First-principles data

the reaction Ru(C2H5)Cp(CO)2* + O* → Ru(cyclo[CCHCHCHCH])(C2H5)(CO)2* + OH* on Ru(10-11) was studied in harmonic transition-state theory on optB88-vdW//rev-vdW-DF2 (remark: the same calculation in rev-vdW-DF2 missed its lab check on barriers; a ligand is bound by another atom than usual; a pose with a barely broken bond is lower), where its log10 of the backward rate constant in s⁻¹ (300 °C, per site at unit coverages) equals -0.4.
*SiH4 → *SiH3 + *H on Mo(110) predosed with oxygen to 10.7 atoms nm⁻² (1.12 nm² of surface per periodic cell) was studied in harmonic transition-state theory on optB88-vdW//rev-vdW-DF2 (remark: the same calculation in rev-vdW-DF2 missed its lab check on clean surfaces' barriers; the layer rearranges into a lower form than its reference; the layer rearranges into a higher form than its reference, and a lower one may exist; an adsorbed state may be short-lived; the layer has a lower arrangement that the search missed), where its log10 of the backward rate constant in s⁻¹ (300 °C, per site at unit coverages) equals 1.8.
Within harmonic transition-state theory on rev-vdW-DF2, the surface reaction SiClI2* → SiClI* + I* on the Si-terminated MnP-type RhSi(011) surface (axes b < a < c) (remark: this method missed its lab check on barriers; no saddle, as the path falls straight to the products; a reactant or product has no intact minimum) is found to have a log10 of the backward rate constant in s⁻¹ (300 °C, per site at unit coverages) of 7.6.
Within harmonic transition-state theory on r2SCAN+rVV10//rev-vdW-DF2, *SiI3N(C(CH3)(NCH3))(CH3) → *SiI2N(C(CH3)(NCH3))(CH3) + *I on CoSi(100) (Co/Si-term.) (remark: the same calculation in rev-vdW-DF2 missed its lab check on barriers; the saddle is mainly another motion than the bond's breaking; the slab's lower magnetic state isn't used) is found to have a log10 of the backward rate constant in s⁻¹ (300 °C, per site at unit coverages) of -6.1 and a log10 of the reaction probability per collision from the gas (300 °C) of 0.0.
Within harmonic transition-state theory on rev-vdW-DF2, AlFI2* → AlFI* + I* on Al/Co-terminated CoAl(110) (remark: this method missed its lab check on barriers; a bond is so stretched that an adsorbate may be little more than its pieces) is found to have a log10 of the backward rate constant in s⁻¹ (300 °C, per site at unit coverages) of 7.1.
Within harmonic transition-state theory on rev-vdW-DF2, SiClI3(ads) → SiI3(ads) + Cl(ads) on Si-terminated tetragonal MoSi2(112) (remark: this method missed its lab check on barriers; the barrier may be far too high, as the path may not begin at the reactant's lowest pose; DFT didn't follow the whole path; an earlier saddle may be higher) is found to have a log10 of the backward rate constant in s⁻¹ (300 °C, per site at unit coverages) of 2.3 and a log10 of the reaction probability per collision from the gas (300 °C) of 0.0.
Within harmonic transition-state theory on r2SCAN+rVV10//rev-vdW-DF2, the cleavage of adsorbed CH3NH into adsorbed CH2NH and one H adatom on the Si-terminated (021) face of TiSi2 in the C49 structure (lattice constants ordered a < c < b) (remark: the same calculation in rev-vdW-DF2 missed its lab check on barriers; the surface itself rearranges) is found to have a log10 of the backward rate constant in s⁻¹ (300 °C, per site at unit coverages) of 4.1.
Within harmonic transition-state theory on RPBE//rev-vdW-DF2, the reaction cyclo[CH2CH2CH2CH2CH2CH2]* → cyclo[CH2CH2CH2CH2CH2CH]* + H* on Al-terminated Al3Ti(110) is found to have a log10 of the backward rate constant in s⁻¹ (300 °C, per site at unit coverages) of 4.8 and a log10 of the reaction probability per collision from the gas (300 °C) of -20.2.
the dissociation of adsorbed Ta(CH3)3Cl2 into adsorbed Ta(CH3)2Cl2 and CH3 on the Si-terminated TaSi2(10-12) surface was studied in harmonic transition-state theory on optB88-vdW//rev-vdW-DF2 (remark: the same calculation in rev-vdW-DF2 missed its lab check on barriers; the surface itself rearranges), where its log10 of the backward rate constant in s⁻¹ (300 °C, per site at unit coverages) equals 2.0.
Within harmonic transition-state theory on RPBE//rev-vdW-DF2, dissociation of adsorbed CH2OH into HCHO* and H* on Al-terminated Al3Ta(110) (remark: a lower minimum than the products' lies just after the saddle) is found to have a log10 of the backward rate constant in s⁻¹ (300 °C, per site at unit coverages) of 10.0.
Within harmonic transition-state theory on rev-vdW-DF2, the reaction Ru(acac)2(CO)2* → Ru(CH3C(O)CC(CH3)O)(acac)(CO)2* + H* on Al-terminated RuAl(100) (acac: acetylacetonate) (remark: this method missed its lab check on barriers; a bond is so stretched that an adsorbate may be little more than its pieces) is found to have a log10 of the backward rate constant in s⁻¹ (300 °C, per site at unit coverages) of -3.8.
Within harmonic transition-state theory on r2SCAN+rVV10//rev-vdW-DF2, the reaction Nb(Cp)* → Nb* + (Cp)* on Si-terminated NbSi2(10-12) (remark: the same calculation in rev-vdW-DF2 missed its lab check on barriers; the surface itself rearranges; a much lower path may exist; DFT didn't follow the whole path) is found to have a log10 of the backward rate constant in s⁻¹ (300 °C, per site at unit coverages) of 1.1.
the surface reaction SiHCH2CHCH2_ads → CH2CHCH2_ads + SiH_ads at the Ni/Si-terminated (111) surface of NiSi was studied in harmonic transition-state theory on rev-vdW-DF2 (remark: this method missed its lab check on barriers), where its log10 of the backward rate constant in s⁻¹ (300 °C, per site at unit coverages) equals -0.9.
Within harmonic transition-state theory on optB88-vdW//rev-vdW-DF2, Ta(NH3)F5(ads) → Ta(NH2)F5(ads) + H(ads) on ε-TaN(10-11) (N termination) (remark: the same calculation in rev-vdW-DF2 missed its lab check on barriers; a bond is so stretched that an adsorbate may be little more than its pieces; the barrier may be far too high, as the path may not begin at the reactant's lowest pose) is found to have a log10 of the backward rate constant in s⁻¹ (300 °C, per site at unit coverages) of -4.5.
the reaction Si2H6* + Cl* → SiH3SiH2* + HCl* on Si-terminated CoSi2(111) was studied in harmonic transition-state theory on r2SCAN+rVV10//rev-vdW-DF2 (remark: the same calculation in rev-vdW-DF2 missed its lab check on barriers; a bond is so stretched that an adsorbate may be little more than its pieces; DFT didn't follow the whole path), where its log10 of the backward rate constant in s⁻¹ (300 °C, per site at unit coverages) equals 0.7.
the reaction Al(N(CH3)2)Cl* → AlCl* + N(CH3)2* on Al-terminated θ-CuAl2(001) was studied in harmonic transition-state theory on rev-vdW-DF2 (remark: this method missed its lab check on barriers; the surface itself rearranges; a lower minimum than the products' lies just after the saddle), where its log10 of the backward rate constant in s⁻¹ (300 °C, per site at unit coverages) equals 9.9.
Within harmonic transition-state theory on optB88-vdW//rev-vdW-DF2, the bond scission of adsorbed AlBr2 that gives AlBr* and Br* on tungsten (110) (remark: the same calculation in rev-vdW-DF2 missed its lab check on barriers; the barrier may be far too high, as the path may not begin at the reactant's lowest pose; the path may not begin at the reactant's pose; the saddle is mainly another motion than the bond's breaking) is found to have a log10 of the backward rate constant in s⁻¹ (300 °C, per site at unit coverages) of 6.0.
Within harmonic transition-state theory on RPBE//rev-vdW-DF2, the reaction Ti(CH3)* → Ti* + CH3* on Al-terminated γ-TiAl(110) is found to have a log10 of the backward rate constant in s⁻¹ (300 °C, per site at unit coverages) of 9.9.
Within harmonic transition-state theory on RPBE//rev-vdW-DF2, SiF3CH3* → CH3* + SiF3* on Si-terminated PtSi(011) (b < a < c) is found to have a log10 of the backward rate constant in s⁻¹ (300 °C, per site at unit coverages) of -13.4 and a log10 of the reaction probability per collision from the gas (300 °C) of -22.3.
Within harmonic transition-state theory on RPBE//rev-vdW-DF2, the elementary step WOCl4* + SiH3* → WOCl3* + SiH3Cl* on Si-terminated tetragonal WSi2(112) (remark: the surface itself rearranges; further bonds break past the saddle) is found to have a log10 of the backward rate constant in s⁻¹ (300 °C, per site at unit coverages) of 2.2.
the Ir(111) surface reaction step Zn(C2H5)(s) + IrF6(s) → Zn(C2H5)F(s) + IrF5(s), with (s) denoting an adsorbed surface species was studied in harmonic transition-state theory on rev-vdW-DF2 (remark: this method missed its lab check on barriers), where its log10 of the backward rate constant in s⁻¹ (300 °C, per site at unit coverages) equals -1.4.
the reaction BH2I* → BHI* + H* on Cu(111) was studied in harmonic transition-state theory on optB88-vdW//rev-vdW-DF2 (remark: the same calculation in rev-vdW-DF2 missed its lab check on barriers; only an estimate, as no saddle converged; a reactant or product has no intact minimum), where its log10 of the backward rate constant in s⁻¹ (300 °C, per site at unit coverages) equals 7.4.
Within harmonic transition-state theory on RPBE//rev-vdW-DF2, the reaction SiI3N(C(CH3)(NCH3))(CH3)* → Me-amd* + SiI3* on Sc/Si-terminated ScSi(010) (axes c < a < b) (Me-amd: N,N'-dimethylacetamidinate) (remark: the program warned about an electronic state; it probably has a faster way to split; only an estimate, as no saddle converged; a reactant or product has no intact minimum) is found to have a log10 of the backward rate constant in s⁻¹ (300 °C, per site at unit coverages) of -13.7.
the reaction O3* → O2* + O* on Ni(111) was studied in harmonic transition-state theory on r2SCAN+rVV10//rev-vdW-DF2 (remark: the same calculation in rev-vdW-DF2 missed its lab check on barriers; it probably has a faster way to split; no saddle, as the path falls straight to the products), where its log10 of the backward rate constant in s⁻¹ (300 °C, per site at unit coverages) equals -15.0 and its log10 of the reaction probability per collision from the gas (300 °C) equals 0.0.
Within harmonic transition-state theory on RPBE//rev-vdW-DF2, the splitting of surface-bound Mo(NH3)Cl into surface-bound Mo(NH2)Cl and one hydrogen adatom on the (001) face of beta-Mo2N terminated by molybdenum and nitrogen (remark: the program warned about an electronic state) is found to have a log10 of the backward rate constant in s⁻¹ (300 °C, per site at unit coverages) of -1.7.
the reaction Si3H8* → SiH3SiHSiH3* + H* on Ni-terminated δ-Ni2Si(100) (axes b < a < c) was studied in harmonic transition-state theory on r2SCAN+rVV10//rev-vdW-DF2 (remark: the same calculation in rev-vdW-DF2 missed its lab check on barriers; a bond is so stretched that an adsorbate may be little more than its pieces; the barrier may be too low, as DFT didn't follow the whole path; it probably has a faster way to split), where its log10 of the backward rate constant in s⁻¹ (300 °C, per site at unit coverages) equals 0.6.
Within harmonic transition-state theory on optB88-vdW//rev-vdW-DF2, the bond scission of adsorbed BH2Cl that gives BHCl* and H* on rhodium (211) (remark: the same calculation in rev-vdW-DF2 missed its lab check on barriers) is found to have a log10 of the backward rate constant in s⁻¹ (300 °C, per site at unit coverages) of 9.7 and a log10 of the reaction probability per collision from the gas (300 °C) of 0.0.
Within harmonic transition-state theory on RPBE//rev-vdW-DF2, SiCl3OCH(CH2N(CH3)2)(CH3)* → dmap* + SiCl3* on Si-terminated NiSi2(111) (dmap: 1-dimethylamino-2-propoxide) (remark: a lower path, on which other bonds change too, may exist; only an estimate, as no saddle converged) is found to have a log10 of the backward rate constant in s⁻¹ (300 °C, per site at unit coverages) of -10.2 and a log10 of the reaction probability per collision from the gas (300 °C) of -27.5.
Within harmonic transition-state theory on optB88-vdW//rev-vdW-DF2, the reaction Al(CH3CH(CH2)CH3)3Cl* + Rh(CO)2* → Al(CH3CH(CH2)CH3)2Cl* + Rh(CH3CH(CH2)CH3)(CO)2* on Al/Rh-terminated RhAl(110) (remark: the same calculation in rev-vdW-DF2 missed its lab check on barriers; an adsorbate has partly split) is found to have a log10 of the backward rate constant in s⁻¹ (300 °C, per site at unit coverages) of 1.0.